DFT results

[r2SCAN+rVV10] C10H14MnN4O8 (P-1): K/μ = 2.30, compressional wave velocity = 4.15 km s⁻¹, speed of sound (transverse waves) = 2.18 km s⁻¹, average sound velocity = 2.43 km s⁻¹, Debye temperature = 347 K, κ_min = 1.1 W/(m K)
[r2SCAN meta-GGA] AgLiCsCl3 (Cmcm): electronic band gap at the r2SCAN level without SOC = 3.43 eV
[r2SCAN meta-GGA] AgLaP4O12 (P21/c): K/μ = 1.70, compressional wave velocity = 4.82 km s⁻¹, speed of sound (transverse waves) = 2.77 km s⁻¹, average sound velocity = 3.07 km s⁻¹, Debye temperature = 384 K, κ_min = 1.0 W/(m K)
[r2SCAN+rVV10] KNa2TlCl6 (R3): occupied Cl 3p band centre relative to the VBM = -0.81 eV